crystal; symmetry; case; method; remark; result
ordered Hf0.5Zr0.5O2; P2_1, monoclinic; Zn on the Hf site (Zn(Hf)), ordered alloy, chemical potentials referenced to the elemental phases; HSE06; "a hybrid suits this metal reservoir poorly; not checked against measurements"; ΔEf(q = +2) with the Fermi energy at the VBM 7.87 eV
ordered GeSe0.25S0.75; P-1, triclinic; Mg interstitial (Mg(i)), alloy with ordered site occupancies, growth conditions best suited to forming the defect, μ_Mg − μ_Mg(elemental) = -2.93 eV; r²SCAN+rVV10 with HSE06 band edges; "a lower state may be missing; not checked against measurements"; "ΔEf(q = +2) with the Fermi energy at the VBM 1.43 eV; ΔEf(q = +1) with the Fermi energy at the VBM 2.49 eV"
MgZnSe2; P-4m2; interstitial F, an ordered alloy, in the growth that favours it most, with chemical potentials relative to the elements of -4.38 eV for F; r²SCAN+rVV10 with HSE06 band edges + a polaron self-interaction correction; "a lower state may be missing; not checked against measurements"; ΔEf(q = 0) with the Fermi energy at the VBM 1.88 eV
ordered Ga0.5Al0.5Sb; P-4m2, tetragonal; Pt on the Al site (Pt(Al)), ordered alloy, under the most favorable growth conditions for the defect, Δμ_Pt = -1.91 eV and Δμ_Al = -0.48 eV relative to the elemental phases; r²SCAN+rVV10 with HSE06 band edges; not checked against measurements; "ΔEf(q = -1) with the Fermi energy at the VBM 3.46 eV; ΔEf(q = -2) with the Fermi energy at the VBM 4.48 eV"